Relaxed structures from a DFT study of Fe at the coincidence interface of Mo(110) with O-terminated α-quartz SiO2(0001)

They can include metastable forms and reference structures, such as a clean host or a free molecule. Learned potentials proposed many of the starting structures, and made any amorphous part.

A periodic cell (FeMo101O72Si30, net moment 2.6 μB), relaxed in r2SCAN with the first 35 atoms held:
204
Lattice="-5.4572 7.7176 0 -11.8239 -5.1451 0 0.0711 -0.8247 23.7967" pbc="T T T"
Mo -11.497 -1.322 0.016
Mo -6.066 6.372 0.036
Mo -10.755 -3.882 0.142
Mo -14.227 -1.244 0.085
Mo -3.311 -1.147 0.101
Mo -9.755 1.146 0.109
Mo -10.728 4.047 0.104
Mo -8.928 -1.288 0.152
Mo -15.163 1.236 0.177
Mo -4.249 1.394 0.173
Mo -5.194 3.97 0.153
Si -12.531 -2.792 21.05
Si -7.523 -2.19 21.165
Si -2.848 -1.933 21.163
Si -14.877 1.474 21.179
Si -10.098 1.715 21.177
Si -5.642 1.717 21.191
O -11.284 -2.181 21.86
O -13.486 1.748 22.001
O -7.02 1.66 22.048
O -8.462 -3.113 22.134
O -4.182 -2.129 22.053
O -1.855 1.932 22.136
O -6.837 -1.115 22.19
O -10.925 0.724 22.181
O -9.459 2.805 22.216
O -1.784 -1.354 22.317
O -4.506 1.902 22.337
O -16.039 1.476 22.351
Mo -13.236 3.101 23.634
Mo -7.103 0.399 23.694
Mo -1.542 0.508 23.728
Mo -12.432 0.595 23.664
Mo -7.851 2.904 23.659
Mo -5.852 -2.061 23.792
Mo -11.585 2.62 2.144
Mo -11.581 -5.105 2.207
Mo -9.721 -2.566 2.225
Mo -13.321 0.016 2.228
Mo -10.665 0.046 2.243
Mo -7.89 -0.004 2.249
Mo -5.202 0.038 2.209
Mo -14.246 2.588 2.198
Mo -8.794 2.593 2.156
Mo -6.122 2.617 2.204
Mo -3.341 2.595 2.225
Mo -9.715 5.157 2.215
Mo -7.019 5.182 2.212
Mo -12.468 -2.542 2.253
Mo -7.017 -2.51 2.251
Mo -2.428 0.028 2.281
Mo -4.252 5.175 2.262
Mo -9.741 1.322 4.444
Mo -10.621 3.88 4.438
Mo -7.914 3.882 4.449
Mo -10.626 -3.838 4.469
Mo -14.271 -1.25 4.476
Mo -11.539 -1.274 4.473
Mo -6.08 -1.273 4.452
Mo -3.366 -1.255 4.467
Mo -8.826 -1.244 4.461
Mo -15.182 1.319 4.456
Mo -12.448 1.322 4.457
Mo -7.005 1.315 4.451
Mo -4.279 1.315 4.467
Mo -1.544 1.314 4.459
Mo -13.351 3.882 4.454
Mo -5.185 3.878 4.466
Mo -6.083 6.442 4.472
Mo -11.542 -5.104 6.678
Mo -12.45 -2.541 6.667
Mo -9.719 -2.55 6.689
Mo -6.997 -2.547 6.681
Mo -13.362 0.018 6.675
Mo -10.631 0.042 6.678
Mo -7.906 0.021 6.675
Mo -5.18 0.034 6.683
Mo -2.447 0.016 6.676
Mo -14.273 2.596 6.687
Mo -11.55 2.602 6.696
Mo -8.816 2.612 6.686
Mo -6.094 2.604 6.689
Mo -3.36 2.6 6.688
Mo -9.728 5.159 6.69
Mo -6.996 5.173 6.693
Mo -4.265 5.172 6.696
Mo -10.609 -3.812 8.906
Mo -14.293 -1.269 8.92
Mo -6.07 -1.284 8.914
Mo -3.369 -1.262 8.925
Mo -11.536 -1.234 8.931
Mo -8.854 -1.234 8.916
Mo -15.18 1.316 8.915
Mo -12.452 1.31 8.891
Mo -9.714 1.316 8.933
Mo -7.02 1.334 8.906
Mo -4.226 1.284 8.898
Mo -1.548 1.303 8.922
Mo -6.086 6.467 8.887
Mo -13.374 3.888 8.966
Mo -10.623 3.874 8.952
Mo -7.925 3.901 8.958
Mo -5.167 3.891 8.951
Fe -12.463 -2.535 10.795
Mo -11.542 2.465 10.944
Mo -6.998 5.328 10.941
Mo -11.478 -5.076 11.044
Mo -7.897 -0.021 10.973
Mo -5.188 0.056 10.957
Mo -7.101 -2.38 11.112
Mo -13.423 0.039 11.077
Mo -5.986 2.426 11.055
Mo -4.298 5.174 11.14
Mo -2.249 0.161 11.225
Mo -14.238 2.608 11.151
Mo -3.479 2.578 11.238
Mo -9.627 -2.513 11.256
Mo -10.838 -0.105 11.274
Mo -8.803 2.754 11.253
Mo -9.771 4.997 11.261
O -4.055 -0.818 12.487
O -10.163 -4.147 12.575
O -14.734 -0.921 12.569
O -8.993 0.804 12.555
O -12.707 2.771 12.684
O -7.211 2.844 12.723
O -5.82 5.062 12.678
O -5.86 -2.77 12.812
O -10.177 -1.385 12.934
O -12.469 0.101 12.937
O -0.622 0.057 12.886
O -2.97 1.4 12.889
Si -3.684 0.202 13.722
Si -11.92 3.736 13.727
Si -6.477 3.96 13.661
Si -11.156 -4.75 13.796
Si -13.579 -0.73 13.769
Si -9.308 -0.273 13.759
O -12.982 -2.129 14.266
O -15.738 1.733 14.337
O -7.993 -0.892 14.472
O -10.74 2.954 14.521
O -5.305 3.234 14.499
O -4.952 0.655 14.609
O -2.651 -0.529 14.71
O -7.52 4.617 14.692
O -7.527 -3.443 14.822
O -10.185 0.414 14.916
O -14.201 -0.11 15.118
O -11.503 -3.945 15.153
Si -5.409 1.947 15.465
Si -7.794 -2.051 15.594
Si -10.53 1.807 15.647
Si -8.073 5.834 15.579
Si -12.5 -2.773 15.66
Si -15.226 1.003 15.675
O -4.094 -2.305 16.043
O -6.914 1.721 15.977
O -4.677 5.509 16.428
O -9.122 -2.184 16.474
O -11.875 1.59 16.482
O -1.926 1.854 16.543
O -11.684 -1.76 16.619
O -6.569 -1.725 16.575
O -14.437 1.944 16.729
O -9.351 2.2 16.676
O -4.498 2.242 16.744
O -7.172 6.148 16.872
Si -5.127 -1.975 17.229
Si -7.877 1.912 17.255
Si -10.334 -1.911 17.493
Si -3.111 2.338 17.539
Si -5.713 6.064 17.539
Si -13.045 1.825 17.551
O -11.581 -5.367 18.048
O -4.696 -0.609 17.961
O -14.741 -1.303 18.081
O -7.791 0.566 18.152
O -7.444 3.171 18.169
O -10.555 4.516 18.281
O -10.104 -0.56 18.355
O -12.791 3.2 18.367
O -10.413 -3.128 18.531
O -13.071 0.602 18.602
O -3.224 1.378 18.827
O -5.795 5.104 18.821
Si -10.955 -4.463 19.221
Si -8.78 -0.168 19.206
Si -13.912 -0.593 19.277
Si -4.072 0.084 19.268
Si -11.526 3.672 19.262
Si -6.69 3.902 19.392
O -12.974 -1.701 19.948
O -8.192 -1.514 19.861
O -10.851 2.365 19.909
O -3 -0.872 19.981
O -15.194 2.564 20.03
O -5.658 2.942 20.154
O -12.134 -4.15 20.271
O -5.279 0.417 20.296
O -14.857 0.03 20.437
O -8.989 0.818 20.444
O -6.403 -3.138 20.529
O -7.763 4.427 20.482

A periodic cell (FeMo100O72Si30, net moment 2.6 μB), relaxed in r2SCAN with the first 35 atoms held:
203
Lattice="-5.4572 7.7176 0 -11.8239 -5.1451 0 0.0711 -0.8247 23.7967" pbc="T T T"
Mo -11.497 -1.322 0.016
Mo -6.066 6.372 0.036
Mo -10.755 -3.882 0.142
Mo -14.227 -1.244 0.085
Mo -3.311 -1.147 0.101
Mo -9.755 1.146 0.109
Mo -10.728 4.047 0.104
Mo -8.928 -1.288 0.152
Mo -15.163 1.236 0.177
Mo -4.249 1.394 0.173
Mo -5.194 3.97 0.153
Si -12.531 -2.792 21.05
Si -7.523 -2.19 21.165
Si -2.848 -1.933 21.163
Si -14.877 1.474 21.179
Si -10.098 1.715 21.177
Si -5.642 1.717 21.191
O -11.284 -2.181 21.86
O -13.486 1.748 22.001
O -7.02 1.66 22.048
O -8.462 -3.113 22.134
O -4.182 -2.129 22.053
O -1.855 1.932 22.136
O -6.837 -1.115 22.19
O -10.925 0.724 22.181
O -9.459 2.805 22.216
O -1.784 -1.354 22.317
O -4.506 1.902 22.337
O -16.039 1.476 22.351
Mo -13.236 3.101 23.634
Mo -7.103 0.399 23.694
Mo -1.542 0.508 23.728
Mo -12.432 0.595 23.664
Mo -7.851 2.904 23.659
Mo -5.852 -2.061 23.792
Mo -11.586 2.62 2.147
Mo -11.581 -5.103 2.21
Mo -9.724 -2.564 2.229
Mo -13.321 0.015 2.232
Mo -10.666 0.046 2.248
Mo -5.205 0.039 2.209
Mo -14.248 2.587 2.202
Mo -8.797 2.594 2.159
Mo -6.123 2.617 2.208
Mo -3.339 2.596 2.228
Mo -9.716 5.158 2.217
Mo -7.019 5.183 2.211
Mo -12.468 -2.542 2.256
Mo -7.02 -2.511 2.255
Mo -7.891 -0.004 2.253
Mo -2.429 0.029 2.285
Mo -4.254 5.176 2.264
Mo -9.745 1.323 4.446
Mo -10.626 3.881 4.445
Mo -10.631 -3.837 4.476
Mo -14.27 -1.255 4.477
Mo -11.544 -1.274 4.488
Mo -6.083 -1.271 4.458
Mo -3.368 -1.252 4.463
Mo -8.836 -1.241 4.471
Mo -15.181 1.318 4.461
Mo -12.449 1.319 4.468
Mo -7.01 1.316 4.453
Mo -4.275 1.313 4.476
Mo -1.543 1.318 4.467
Mo -13.356 3.886 4.457
Mo -7.921 3.883 4.454
Mo -5.186 3.876 4.466
Mo -6.088 6.445 4.478
Mo -11.546 -5.098 6.682
Mo -12.45 -2.538 6.701
Mo -9.724 -2.548 6.708
Mo -7.008 -2.546 6.676
Mo -13.362 0.015 6.688
Mo -10.642 0.034 6.706
Mo -7.922 0.027 6.686
Mo -5.184 0.033 6.681
Mo -2.441 0.027 6.699
Mo -14.279 2.601 6.691
Mo -11.555 2.6 6.701
Mo -8.827 2.608 6.689
Mo -6.099 2.605 6.682
Mo -3.357 2.601 6.696
Mo -9.732 5.166 6.691
Mo -7 5.176 6.687
Mo -4.263 5.168 6.694
Mo -10.624 -3.812 8.927
Mo -14.283 -1.271 8.94
Mo -6.084 -1.284 8.906
Mo -3.374 -1.259 8.917
Mo -8.865 -1.226 8.912
Mo -15.183 1.32 8.889
Mo -12.457 1.311 8.889
Mo -7.024 1.328 8.898
Mo -4.228 1.286 8.897
Mo -5.175 3.901 8.933
Mo -6.084 6.461 8.876
Mo -11.558 -1.261 9.034
Mo -9.768 1.333 8.986
Mo -1.518 1.325 9.004
Mo -13.369 3.876 8.97
Mo -10.633 3.893 8.958
Mo -7.932 3.891 8.952
Fe -11.515 2.489 10.934
Mo -7.004 5.319 10.938
Mo -11.483 -5.127 11.029
Mo -7.879 -0.015 10.981
Mo -5.214 0.048 10.951
Mo -13.413 0.098 11.02
Mo -5.982 2.434 11.036
Mo -7.132 -2.382 11.102
Mo -14.234 2.564 11.118
Mo -4.288 5.198 11.122
Mo -9.631 -2.478 11.219
Mo -10.771 -0.07 11.219
Mo -2.287 0.064 11.154
Mo -3.525 2.542 11.208
Mo -8.827 2.761 11.261
Mo -9.777 4.968 11.254
O -10.191 -4.121 12.507
O -14.689 -0.951 12.498
O -4.113 -0.824 12.493
O -8.968 0.813 12.574
O -12.687 2.747 12.576
O -7.211 2.873 12.689
O -5.801 5.071 12.667
O -5.863 -2.802 12.768
O -12.422 0.038 12.832
O -0.631 0.114 12.834
O -2.956 1.381 12.829
O -10.178 -1.385 12.9
Si -6.469 3.971 13.645
Si -13.552 -0.738 13.703
Si -9.31 -0.289 13.747
Si -3.676 0.205 13.693
Si -11.929 3.688 13.66
Si -11.167 -4.708 13.756
O -12.997 -2.123 14.268
O -15.744 1.774 14.291
O -7.999 -0.921 14.454
O -10.758 2.912 14.475
O -5.3 3.234 14.476
O -4.923 0.669 14.602
O -7.544 -3.48 14.749
O -2.635 -0.529 14.673
O -7.511 4.619 14.678
O -10.198 0.383 14.907
O -14.164 -0.041 15.019
O -11.507 -3.929 15.128
Si -5.397 1.954 15.453
Si -7.795 -2.1 15.556
Si -15.205 1.036 15.615
Si -10.529 1.788 15.623
Si -8.056 5.846 15.559
Si -12.504 -2.766 15.655
O -4.069 -2.297 16.042
O -6.899 1.719 15.965
O -9.118 -2.226 16.448
O -4.641 5.522 16.385
O -6.562 -1.79 16.533
O -11.859 1.589 16.484
O -1.921 1.85 16.543
O -11.677 -1.761 16.611
O -9.338 2.193 16.632
O -14.418 1.962 16.685
O -4.493 2.262 16.732
O -7.138 6.165 16.838
Si -5.125 -1.995 17.215
Si -7.873 1.906 17.237
Si -10.32 -1.925 17.474
Si -13.044 1.83 17.534
Si -3.11 2.333 17.535
Si -5.68 6.056 17.507
O -11.552 -5.386 18.048
O -4.73 -0.624 17.962
O -14.735 -1.311 18.081
O -7.787 0.561 18.136
O -7.457 3.161 18.163
O -10.087 -0.57 18.328
O -10.547 4.496 18.269
O -12.794 3.201 18.359
O -10.408 -3.133 18.521
O -13.085 0.607 18.585
O -3.239 1.363 18.812
O -5.776 5.074 18.772
Si -10.95 -4.464 19.218
Si -8.776 -0.168 19.195
Si -13.913 -0.591 19.273
Si -4.09 0.072 19.261
Si -11.529 3.669 19.256
Si -6.686 3.897 19.375
O -8.197 -1.51 19.866
O -10.866 2.363 19.916
O -12.973 -1.692 19.955
O -3.013 -0.876 19.977
O -15.19 2.574 20.04
O -5.659 2.939 20.148
O -12.137 -4.145 20.258
O -5.287 0.415 20.297
O -14.861 0.034 20.43
O -8.993 0.826 20.427
O -6.402 -3.128 20.516
O -7.747 4.438 20.47

A periodic cell (FeMo100O72Si30, net moment 2.7 μB), relaxed in r2SCAN with the first 35 atoms held:
203
Lattice="-5.4572 7.7176 0 -11.8239 -5.1451 0 0.0711 -0.8247 23.7967" pbc="T T T"
Mo -11.497 -1.322 0.016
Mo -6.066 6.372 0.036
Mo -10.755 -3.882 0.142
Mo -14.227 -1.244 0.085
Mo -3.311 -1.147 0.101
Mo -9.755 1.146 0.109
Mo -10.728 4.047 0.104
Mo -8.928 -1.288 0.152
Mo -15.163 1.236 0.177
Mo -4.249 1.394 0.173
Mo -5.194 3.97 0.153
Si -12.531 -2.792 21.05
Si -7.523 -2.19 21.165
Si -2.848 -1.933 21.163
Si -14.877 1.474 21.179
Si -10.098 1.715 21.177
Si -5.642 1.717 21.191
O -11.284 -2.181 21.86
O -13.486 1.748 22.001
O -7.02 1.66 22.048
O -8.462 -3.113 22.134
O -4.182 -2.129 22.053
O -1.855 1.932 22.136
O -6.837 -1.115 22.19
O -10.925 0.724 22.181
O -9.459 2.805 22.216
O -1.784 -1.354 22.317
O -4.506 1.902 22.337
O -16.039 1.476 22.351
Mo -13.236 3.101 23.634
Mo -7.103 0.399 23.694
Mo -1.542 0.508 23.728
Mo -12.432 0.595 23.664
Mo -7.851 2.904 23.659
Mo -5.852 -2.061 23.792
Mo -11.585 2.62 2.143
Mo -11.581 -5.105 2.21
Mo -9.723 -2.568 2.228
Mo -13.32 0.013 2.231
Mo -10.663 0.045 2.246
Mo -7.887 -0.006 2.249
Mo -5.201 0.037 2.212
Mo -14.245 2.585 2.201
Mo -8.792 2.591 2.159
Mo -6.118 2.616 2.208
Mo -3.338 2.592 2.228
Mo -9.712 5.155 2.216
Mo -7.017 5.182 2.214
Mo -12.468 -2.542 2.255
Mo -7.016 -2.512 2.255
Mo -2.426 0.027 2.285
Mo -4.251 5.175 2.265
Mo -9.74 1.318 4.44
Mo -10.616 3.876 4.443
Mo -10.626 -3.836 4.467
Mo -14.266 -1.254 4.482
Mo -11.541 -1.282 4.481
Mo -6.076 -1.276 4.453
Mo -3.362 -1.259 4.468
Mo -8.83 -1.245 4.468
Mo -15.183 1.318 4.46
Mo -12.443 1.316 4.463
Mo -7.003 1.311 4.457
Mo -4.269 1.308 4.476
Mo -1.54 1.31 4.472
Mo -13.351 3.881 4.455
Mo -7.91 3.879 4.455
Mo -5.18 3.872 4.466
Mo -6.082 6.442 4.481
Mo -11.544 -5.106 6.688
Mo -9.723 -2.555 6.699
Mo -6.992 -2.551 6.673
Mo -12.45 -2.546 6.699
Mo -13.36 0.009 6.681
Mo -10.638 0.027 6.703
Mo -7.904 0.016 6.672
Mo -5.164 0.023 6.694
Mo -2.437 0.021 6.7
Mo -14.275 2.597 6.684
Mo -11.546 2.596 6.691
Mo -8.815 2.601 6.687
Mo -6.083 2.598 6.682
Mo -3.356 2.596 6.702
Mo -9.719 5.159 6.692
Mo -6.99 5.17 6.695
Mo -4.259 5.162 6.696
Mo -10.62 -3.814 8.925
Mo -14.279 -1.275 8.936
Mo -6.068 -1.282 8.905
Mo -8.851 -1.242 8.913
Mo -15.179 1.31 8.889
Mo -12.456 1.311 8.882
Mo -9.712 1.303 8.926
Mo -7.006 1.327 8.899
Mo -4.217 1.269 8.895
Mo -13.367 3.874 8.948
Mo -5.172 3.899 8.95
Mo -6.079 6.464 8.877
Mo -11.569 -1.263 9.02
Mo -3.313 -1.287 8.975
Mo -1.528 1.324 9.014
Mo -10.617 3.877 8.95
Mo -7.916 3.869 8.952
Mo -11.539 2.465 10.943
Fe -7.043 5.288 10.915
Mo -11.495 -5.135 10.992
Mo -7.875 -0.02 10.969
Mo -5.205 0.045 10.961
Mo -5.958 2.421 11.047
Mo -7.105 -2.395 11.091
Mo -13.427 0.084 11.055
Mo -14.242 2.588 11.139
Mo -4.289 5.223 11.094
Mo -9.581 -2.489 11.228
Mo -10.786 -0.011 11.196
Mo -2.3 0.125 11.169
Mo -3.472 2.542 11.19
Mo -8.795 2.769 11.242
Mo -9.746 4.981 11.265
O -10.216 -4.128 12.517
O -14.709 -0.956 12.498
O -4.074 -0.833 12.506
O -5.848 5.046 12.527
O -8.939 0.795 12.565
O -12.723 2.731 12.688
O -7.219 2.847 12.688
O -5.867 -2.815 12.778
O -0.655 0.058 12.806
O -2.951 1.395 12.836
O -10.176 -1.384 12.876
O -12.441 0.002 12.859
Si -6.499 4.008 13.58
Si -11.197 -4.741 13.738
Si -13.578 -0.764 13.721
Si -9.313 -0.292 13.735
Si -3.694 0.231 13.696
Si -11.928 3.706 13.716
O -13.038 -2.154 14.286
O -15.787 1.733 14.281
O -8.012 -0.919 14.467
O -4.978 0.727 14.532
O -10.741 2.938 14.511
O -5.34 3.31 14.467
O -7.543 4.708 14.579
O -2.681 -0.454 14.737
O -7.531 -3.462 14.808
O -10.206 0.392 14.884
O -14.189 -0.062 15.033
O -11.529 -3.957 15.11
Si -5.414 2.006 15.417
Si -8.072 5.873 15.546
Si -7.794 -2.074 15.587
Si -15.224 1.026 15.615
Si -10.53 1.783 15.63
Si -12.505 -2.788 15.661
O -4.072 -2.305 16.038
O -6.9 1.755 15.969
O -4.643 5.512 16.405
O -9.105 -2.213 16.489
O -6.554 -1.744 16.546
O -11.869 1.576 16.475
O -11.663 -1.767 16.588
O -1.893 1.832 16.589
O -14.426 1.966 16.667
O -9.346 2.17 16.653
O -4.462 2.27 16.672
O -7.14 6.14 16.826
Si -5.12 -1.995 17.218
Si -7.874 1.903 17.244
Si -10.329 -1.919 17.487
Si -13.055 1.826 17.523
Si -3.112 2.333 17.53
Si -5.69 6.052 17.512
O -11.567 -5.384 18.048
O -4.71 -0.633 17.968
O -14.747 -1.311 18.081
O -7.784 0.551 18.134
O -7.464 3.157 18.175
O -10.101 -0.563 18.341
O -10.555 4.487 18.259
O -12.801 3.194 18.352
O -10.43 -3.128 18.531
O -13.099 0.604 18.575
O -3.27 1.377 18.813
O -5.791 5.081 18.784
Si -10.961 -4.467 19.22
Si -8.779 -0.166 19.196
Si -13.919 -0.594 19.271
Si -4.091 0.073 19.269
Si -11.536 3.663 19.251
Si -6.692 3.896 19.383
O -8.207 -1.509 19.871
O -10.875 2.361 19.92
O -12.975 -1.695 19.951
O -3.005 -0.866 19.985
O -15.197 2.569 20.037
O -5.66 2.94 20.151
O -12.144 -4.151 20.265
O -5.293 0.41 20.301
O -14.86 0.033 20.433
O -8.989 0.836 20.422
O -6.406 -3.125 20.506
O -7.755 4.434 20.474

A periodic cell (FeMo100O72Si30, net moment 2.3 μB), relaxed in r2SCAN with the first 35 atoms held:
203
Lattice="-5.4572 7.7176 0 -11.8239 -5.1451 0 0.0711 -0.8247 23.7967" pbc="T T T"
Mo -11.497 -1.322 0.016
Mo -6.066 6.372 0.036
Mo -10.755 -3.882 0.142
Mo -14.227 -1.244 0.085
Mo -3.311 -1.147 0.101
Mo -9.755 1.146 0.109
Mo -10.728 4.047 0.104
Mo -8.928 -1.288 0.152
Mo -15.163 1.236 0.177
Mo -4.249 1.394 0.173
Mo -5.194 3.97 0.153
Si -12.531 -2.792 21.05
Si -7.523 -2.19 21.165
Si -2.848 -1.933 21.163
Si -14.877 1.474 21.179
Si -10.098 1.715 21.177
Si -5.642 1.717 21.191
O -11.284 -2.181 21.86
O -13.486 1.748 22.001
O -7.02 1.66 22.048
O -8.462 -3.113 22.134
O -4.182 -2.129 22.053
O -1.855 1.932 22.136
O -6.837 -1.115 22.19
O -10.925 0.724 22.181
O -9.459 2.805 22.216
O -1.784 -1.354 22.317
O -4.506 1.902 22.337
O -16.039 1.476 22.351
Mo -13.236 3.101 23.634
Mo -7.103 0.399 23.694
Mo -1.542 0.508 23.728
Mo -12.432 0.595 23.664
Mo -7.851 2.904 23.659
Mo -5.852 -2.061 23.792
Mo -11.589 2.617 2.147
Mo -11.583 -5.108 2.213
Mo -9.728 -2.569 2.231
Mo -13.324 0.012 2.235
Mo -10.67 0.042 2.246
Mo -5.205 0.035 2.209
Mo -14.251 2.585 2.203
Mo -8.797 2.589 2.158
Mo -6.122 2.615 2.208
Mo -3.339 2.592 2.228
Mo -9.716 5.155 2.217
Mo -7.02 5.18 2.213
Mo -12.47 -2.545 2.261
Mo -7.022 -2.514 2.253
Mo -7.894 -0.009 2.251
Mo -2.428 0.026 2.286
Mo -4.254 5.174 2.266
Mo -9.746 1.316 4.446
Mo -10.628 3.872 4.44
Mo -10.633 -3.841 4.48
Mo -14.276 -1.257 4.487
Mo -11.547 -1.281 4.489
Mo -6.086 -1.279 4.454
Mo -3.371 -1.261 4.464
Mo -8.838 -1.247 4.469
Mo -15.187 1.313 4.468
Mo -12.455 1.313 4.467
Mo -7.009 1.31 4.452
Mo -4.274 1.305 4.476
Mo -1.546 1.311 4.471
Mo -13.363 3.878 4.462
Mo -7.918 3.877 4.452
Mo -5.186 3.869 4.468
Mo -6.086 6.441 4.483
Mo -11.551 -5.108 6.699
Mo -9.735 -2.557 6.711
Mo -7.01 -2.559 6.676
Mo -12.458 -2.548 6.703
Mo -13.374 0.008 6.7
Mo -10.655 0.023 6.706
Mo -7.918 0.007 6.678
Mo -5.184 0.025 6.682
Mo -2.435 0.016 6.701
Mo -14.29 2.592 6.699
Mo -11.564 2.592 6.695
Mo -8.828 2.594 6.683
Mo -6.098 2.592 6.684
Mo -3.359 2.589 6.703
Mo -9.734 5.155 6.689
Mo -7.007 5.156 6.679
Mo -4.27 5.161 6.71
Mo -14.29 -1.284 8.943
Mo -6.08 -1.297 8.907
Mo -3.376 -1.27 8.919
Mo -8.865 -1.231 8.918
Mo -15.21 1.313 8.941
Mo -12.482 1.306 8.893
Mo -9.735 1.303 8.927
Mo -7.024 1.324 8.901
Mo -4.219 1.263 8.905
Mo -10.637 3.865 8.94
Mo -7.939 3.889 8.949
Mo -5.182 3.877 8.949
Mo -6.099 6.433 8.893
Mo -10.619 -3.803 8.953
Mo -11.571 -1.27 9.039
Mo -1.518 1.304 9.005
Mo -13.389 3.875 8.967
Fe -11.509 -5.215 10.848
Mo -7.875 -0.01 10.968
Mo -5.21 0.019 10.96
Mo -5.976 2.419 11.042
Mo -11.555 2.47 10.95
Mo -7.026 5.316 10.972
Mo -7.108 -2.406 11.096
Mo -13.442 0.083 11.055
Mo -4.302 5.099 11.12
Mo -10.831 -0.024 11.216
Mo -2.187 0.082 11.181
Mo -3.523 2.546 11.223
Mo -14.265 2.617 11.208
Mo -8.832 2.729 11.233
Mo -9.592 -2.534 11.262
Mo -9.781 4.989 11.252
O -14.694 -0.974 12.515
O -4.123 -0.848 12.504
O -0.471 0.196 12.606
O -8.887 0.827 12.585
O -9.907 -3.981 12.722
O -12.705 2.717 12.708
O -7.194 2.929 12.664
O -5.798 5.132 12.689
O -5.883 -2.81 12.793
O -10.189 -1.321 12.846
O -2.919 1.35 12.818
O -12.443 0.018 12.859
Si -11.077 -4.688 13.646
Si -6.444 3.995 13.649
Si -13.566 -0.761 13.731
Si -9.296 -0.274 13.731
Si -3.649 0.183 13.685
Si -11.913 3.7 13.733
O -15.769 1.722 14.229
O -13.019 -2.151 14.277
O -8.011 -0.951 14.444
O -10.707 2.938 14.507
O -5.279 3.223 14.452
O -2.579 -0.555 14.632
O -4.878 0.663 14.609
O -7.483 4.599 14.714
O -7.493 -3.482 14.849
O -10.181 0.395 14.893
O -11.533 -3.991 15.049
O -14.183 -0.063 15.039
Si -5.37 1.952 15.446
Si -12.487 -2.827 15.633
Si -7.78 -2.08 15.589
Si -15.223 1.045 15.582
Si -10.505 1.789 15.634
Si -8.036 5.845 15.562
O -4.063 -2.271 16.028
O -6.869 1.707 15.969
O -4.651 5.54 16.377
O -9.09 -2.214 16.492
O -6.545 -1.713 16.544
O -11.848 1.585 16.475
O -11.653 -1.813 16.579
O -1.895 1.809 16.555
O -14.417 1.974 16.644
O -9.315 2.177 16.649
O -4.463 2.27 16.72
O -7.145 6.178 16.855
Si -5.111 -1.972 17.212
Si -7.845 1.894 17.241
Si -10.32 -1.927 17.483
Si -13.05 1.835 17.507
Si -3.083 2.327 17.53
Si -5.678 6.068 17.508
O -11.545 -5.375 18.049
O -4.694 -0.614 17.965
O -14.712 -1.313 18.068
O -7.777 0.551 18.144
O -7.429 3.154 18.161
O -10.099 -0.562 18.328
O -12.792 3.202 18.34
O -10.552 4.505 18.253
O -10.41 -3.121 18.546
O -13.094 0.618 18.568
O -3.231 1.38 18.823
O -5.768 5.083 18.774
Si -10.949 -4.459 19.226
Si -8.782 -0.169 19.194
Si -11.529 3.672 19.242
Si -13.905 -0.586 19.265
Si -4.074 0.086 19.269
Si -6.675 3.903 19.375
O -8.211 -1.509 19.873
O -10.865 2.372 19.917
O -12.967 -1.685 19.957
O -3.002 -0.861 19.992
O -15.189 2.579 20.047
O -5.654 2.949 20.16
O -12.141 -4.149 20.264
O -5.284 0.419 20.294
O -14.856 0.038 20.423
O -8.994 0.83 20.424
O -6.406 -3.122 20.502
O -7.749 4.443 20.459
